Computed values

According to optB88-vdW//r2SCAN+rVV10, MoF6 adsorbed on a full inhibitor layer of acetylacetone (enol) (bound by Hacac → C5H7O2* + ½ H2; 3.4 per nm²) on bare TiN(100) surface (1.78 nm² cell) (remark: not checked against measurements; its electronic state is in doubt; the adsorbed precursor is ionized, so this holds only at about one per cell) has an adsorption energy for molecular (undissociated) adsorption, negative if favorable of -1.97 eV.
According to HSE06 on r2SCAN geometries, a Ga atom (bonded to 5 O; 2.55 Å from the defect) at an O vacancy holding two H (charge +2; as one H on metal and a hydroxyl; the missing O was bonded to 3 Ga; nearest metals Ga at 1.8 Å, Ga at 2.4 Å, Ga at 2.8 Å, Ga at 2.9 Å and Ga at 3.1 Å) in amorphous indium gallium zinc oxide with an atomic ratio of In:Ga:Zn = 1:4:1 (remark: such values missed their lab check; a learned potential made the glass) has a C_Q (e²qQ/h) of ⁷¹Ga of -5.6 MHz.